Computed values

compound  space group  system  functional  result
SrV3O7  Pmmn  -  derived from displacements and Berry phases for the dielectric response (r2SCAN+U)  lowest IR-active phonon frequency 97 cm⁻¹
Cu<sub>2</sub>MgSnTe<sub>4</sub> (copper magnesium tin telluride)  I-42m  temperature: 900, bands: hse06, carriers: electrons, doping: 19  perturbation theory (r2SCAN)  clamped-ion permittivity ε<sub>∞</sub> used for AMSET transport calculations 11.8